{"compound": "cubic LaMg₂ (111)/monoclinic MgV₂O₆ (201)", "method": "r2SCAN+rVV10", "shortest distance across [Å]": 1.97, "interface dipole [eV]": -2.86}
{"compound": "P6/mmm VB2(10-11) on P2/c YTaO4(010)", "method": "r2SCAN+rVV10", "shortest distance across [Å]": 2.14, "interface dipole [eV]": 0.720}
{"compound": "Fm-3m Pt(111) on I41/amd YPO4(110)", "method": "r2SCAN+rVV10", "shortest distance across [Å]": 2.18, "interface dipole [eV]": 0.815}
{"compound": "Im-3m V(100) on P3121 BiPO4(10-10)", "method": "r2SCAN+rVV10", "shortest distance across [Å]": 1.95}
{"compound": "Fm-3m DyH2(111) on I-42d AgGaTe2(101)", "method": "r2SCAN+rVV10", "shortest distance across [Å]": 2.73, "interface dipole [eV]": -1.37}
{"compound": "cubic RbGeI₃ (100)/cubic C (100)", "method": "r2SCAN+rVV10", "shortest distance across [Å]": 1.88}
{"compound": "monoclinic CuAl (001)/SnSe (010) [Cmcm]", "method": "r2SCAN+rVV10", "shortest distance across [Å]": 2.46, "interface dipole [eV]": 0.441}
{"compound": "cubic VN (100)/cubic CaS (100)", "method": "r2SCAN+rVV10", "shortest distance across [Å]": 2.83, "interface dipole [eV]": 0.827}
{"compound": "rhombohedral Bi (011̄5)/tetragonal Bi₂O₂Se (101)", "method": "r2SCAN+rVV10", "shortest distance across [Å]": 3.10, "interface dipole [eV]": 0.0818}
{"compound": "P63/mmc V2AlC(0001) on P42/mmc PtS(101)", "method": "r2SCAN+rVV10", "shortest distance across [Å]": 2.21, "interface dipole [eV]": -0.343}
{"compound": "tetragonal VNi₃ (001)/hexagonal BaNiO₃ (112̄0)", "method": "r2SCAN+rVV10", "shortest distance across [Å]": 1.68, "interface dipole [eV]": 0.543}
{"compound": "tetragonal MoSi₂ (001)/cubic KZnF₃ (100)", "method": "r2SCAN+rVV10", "shortest distance across [Å]": 1.68, "interface dipole [eV]": 0.119}
{"compound": "orthorhombic CuTe (001)/cubic ZnS (110)", "method": "r2SCAN+rVV10", "shortest distance across [Å]": 3.54, "interface dipole [eV]": -0.328}
{"compound": "tetragonal Ta₅Si₃ (110)/cubic C (110)", "method": "r2SCAN+rVV10", "shortest distance across [Å]": 1.87}
{"compound": "orthorhombic Ni₃B (011)/rock-salt NdN (100)", "method": "r2SCAN+rVV10", "shortest distance across [Å]": 1.83, "interface dipole [eV]": 1.99}
{"compound": "Pm-3m Ti3AlC(100) on Pm-3m LaAlO3(110)", "method": "r2SCAN+rVV10", "shortest distance across [Å]": 1.88, "interface dipole [eV]": 1.47}